formula, symmetry, functional, result
Ti10PdSb5, "C2, #5", r2SCAN+D3(BJ)-ATM, electronic density of states near the Fermi level (within about 0.4 eV) 0.842 states/eV per atom
VMoIr6, P-6m2, r2SCAN, electronic density of states near the Fermi level (within about 0.4 eV) 0.524 states/eV per atom
UCo3, "R-3m, #166", r2SCAN+SOC, electronic density of states near the Fermi level (within about 0.4 eV) 1.525 states/eV per atom
Pt2Ni, "I4_1/amd, #141", MS-B86bl, electronic density of states near the Fermi level (within about 0.4 eV) 1.200 states/eV per atom; DOS spin polarization near E_F -37.12 %; largest local magnetic moment (spin contribution) 0.944 μ_B